r2SCAN predicts that substitutional calcium on the magnesium site in wurtzite MgSe (on 1 of 18 sublattice sites) has a substitution energy of -0.92 eV.
BEEF-vdW gives the Ti2TaFe(110) surface in P4/mmm, tetragonal (slab thickness = 12.6 Å) a density of states within about 0.2 eV of the Fermi level of 0.849 states/eV per atom.